First-principles data

Task: estimate the HSE06 hybrid DFT result for Mg2SiGeP2As2 (space group No. 1) (P1-ordered, unlike-pair fraction 50%).
Answer: configurational energy relative to the ordered C2 structure containing 67% unlike pairs 2.813 meV per atom